LC-ωPBE-D3(BJ)/SMD//B3LYP-D4 gives Si-N bond cleavage in Si(NH₂)₂(OH)-NH₂ (silicon nitride cluster model) by HO₂⁻ in water, O-O bond of HO₂⁻ retained (with 3 extra explicit water molecules and 1 M etchant, via an associative route) (remark: this method missed its lab check; the change with temperature is unreliable; ωB97M-V's Si-N barriers are far below those from measured etch rates) a log10 of the Eyring rate per bond in s⁻¹ (80 °C, 1 mol/L of etchant) of 5.4.

r2SCAN predicts that the point defect Ru_Ba in rhombohedral barium titanate has a distance from the Ru atom to its nearest neighbour, O (charge 0) of 1.97 Å, a displacement of the Ru atom from the lattice site (charge 0) of 1.06 Å, a distance from the Ru atom to its nearest neighbour, O (charge -1) of 2.02 Å, a displacement of the Ru atom from the lattice site (charge -1) of 1.62 Å, a distance from the Ru atom to its nearest neighbour, O (charge -2) of 2.08 Å and a displacement of the Ru atom from the lattice site (charge -2) of 1.73 Å.

CCSD(T)//ωB97X-D3(BJ) predicts that the gas-phase dissociative electron attachment e⁻ + MoEtCl4 → MoCl4 + C2H5⁻ (remark: not checked against measurements; some of this molecule's thresholds have a large triples correction) has a thermochemical threshold energy at 0 K of 1.30 eV.

r2SCAN predicts that the point defect Cuᵢ in α-niobium dioxide [I4₁/a] (remark: this charge state isn't settled) has a Bader charge of the Cu atom (defect charge +3) of 0.81 e, a Bader charge of the Cu atom (defect charge +1) of 0.81 e and a Bader charge of the Cu atom (defect charge -1) of 0.77 e.

r2SCAN predicts that vacancy-assisted vanadium migration in hexagonal MoP (molybdenum phosphide) [P6̄m2] (substitutional on the Mo site, paired with V_Mo) (remark: this method missed its lab check) has an activation energy of diffusion at a fixed vacancy concentration of 3.98 eV.

HSE06 ΔSCF predicts that an O atom (bonded to 1 H at 0.96 Å, 1 Si at 1.67 Å and 1 Zr at 2.28 Å; bonded to the added H; 1.6 Å into the amorphous SiO2 from the interface) at interstitial H (charge +1; 2.0 Å into the amorphous SiO2 from the interface) in a stack of bilayer of a-ZrO₂ on top of a-SiO₂ (remark: atoms' shifts narrowly missed their lab check; one small model of the interface; includes this model's interface dipole; not converged with the cell's size) has a core-level O 1s binding-energy shift (relative to the mean line inside the amorphous ZrO2 without the defect) of 3.64 eV.

r2SCAN predicts that m-phase Hf₀.₇₅Zr₀.₂₅O₂ (P21/c) with a silicon content of 3.12% of all cations (fully relaxed Hf₂₃Zr₈SiO₆₄ supercell, one special quasi-random structure) (remark: not checked against measurements) has a mean optical permittivity of 4.58.

transition-state theory with Eckart tunneling on PBE0-D3(BJ)//ωB97X-D3(BJ) gives the gas-phase abstraction Co(acac)2 + NH₂ → Co(CH₃C(O)CHC(CH₂)O)(acac) + NH₃ (acac: acetylacetonate) (remark: not checked against measurements) a log10 of the rate constant in cm³ molecule⁻¹ s⁻¹ (100 °C, high-pressure limit) of -14.1, a log10 of the rate constant in cm³ molecule⁻¹ s⁻¹ (200 °C, high-pressure limit) of -13.9, a log10 of the rate constant in cm³ molecule⁻¹ s⁻¹ (300 °C, high-pressure limit) of -13.7 and a log10 of the rate constant in cm³ molecule⁻¹ s⁻¹ (400 °C, high-pressure limit) of -13.5.

LDA gives the polar Pca2₁ phase of HfO₂ with 6.25 cat.% Sc and 3.12 cat.% Mo (zero stress, single Hf₂₉Sc₂MoO₆₄ SQS, single domain, axis 1 ∥ long axis, axis 3 ∥ P (fluorite reference)) (remark: not checked against measurements) a piezoelectric constant e33 of -1.53 C/m², a piezoelectric constant e31 of -1.55 C/m², a piezoelectric constant e32 of -1.48 C/m², a piezoelectric constant e15 of -0.21 C/m² and a piezoelectric constant e24 of 0.73 C/m².

rev-vdW-DF2 predicts that the band of the bend of OH bonded to Ga (one mode per cell) at the reacting site after the step O-SiH2(NEt2)* + H2O → O-SiH2(OH)* + HNEt2 (earlier: SiH2(NEt2)2 binds at O-H and loses NEt2 as HNEt2) on amorphous InGaZnO₄ surface carrying 6.9 × 10¹⁴ OH/cm² (1.2 nm² per periodic cell) (remark: not checked against measurements; one small patch, and a learned potential made the glass; the product may have lower forms) has an infrared intensity (per cell, field normal to the surface) of 10 km/mol.

rev-vdW-DF2 predicts that CoCl adsorbed on Si-terminated CoSi₂(111) precovered with 5.4 Co per nm² (slab cell with a surface area of 1.12 nm²) has a shortest bond from adsorbate Co to surface Co of 2.41 Å, a shortest bond from adsorbate Co to surface Si of 2.51 Å, a shortest bond from adsorbate Cl to surface Co of 2.33 Å and a Co-Cl bond length within the adsorbate of 2.20 Å.

r2SCAN predicts that an H atom (neighbours In at 1.90 Å (which has 5 O), In at 2.00 Å (5 O); nearest O at 2.51 and 2.57 Å) at interstitial H (charge -1; as H on metal; nearest metals In at 1.9 Å, In at 2.0 Å, Zn at 2.7 Å, Ga at 2.9 Å and In at 3.4 Å) in amorphous mixed oxide of indium, gallium and zinc in the atomic proportions 3:1:1 (remark: such values missed their lab check, which had only other elements; a learned potential made the glass; usually not the lowest form at this charge) has a quadrupole coupling C_Q of ²H of 0.036 MHz and a field-gradient asymmetry η of 0.65.

r2SCAN gives an O atom (bonded to 2 Ga and 1 Zn; 2.81 Å from the defect) at an O vacancy (charge +2; the missing O was bonded to 1 Ga and 3 Zn; nearest metals Zn at 2.5 Å, Zn at 2.7 Å, Zn at 2.8 Å, Zn at 2.9 Å and Ga at 3.0 Å) in a-Ga-Zn-O (cation ratio Ga:Zn = 1:2) (remark: such values missed their lab check; a learned potential made the glass; includes a lasting rearrangement of the glass; the sign means little, as η is near 1) a quadrupole coupling C_Q of ¹⁷O of 4.70 MHz and a field-gradient asymmetry η of 0.99.

RPBE//rev-vdW-DF2 predicts that the reaction Ir(Cp)* + H* → Ir* + CpH* on Ir(100) (remark: this method puts whole depositions too far uphill) has a reaction energy (each species adsorbed separately) of 1.05 eV.

harmonic transition-state theory on optB88-vdW//rev-vdW-DF2 gives Si₂H₆* → SiH₃SiH₂* + H* over Si-terminated NbSi₂(101̄2) in the presence of 3.9 N(CH₃)₂ per nm² (slab cell with a surface area of 1.53 nm²) (remark: the same calculation in rev-vdW-DF2 missed its lab check on clean surfaces' barriers; the surface itself rearranges; the layer rearranges into a higher form than its reference, and a lower one may exist; an adsorbed state may be short-lived) a log10 of the backward rate constant in s⁻¹ (300 °C, per site at unit coverages) of 5.9.

PBEsol on r2SCAN geometries gives the point defect Rh_Zr in cubic ZrC (zirconium carbide) [Fm3̄m] (Δμ_i ≤ 0 and vacancy E_f ≥ 0 as the only bounds on the rich limits, no limits from other compounds) (remark: not checked against measurements) a solution energy (Zr-rich, Rh from bulk Rh) of 3.60 eV and a solution energy (C-rich, Rh from bulk Rh) of 2.63 eV.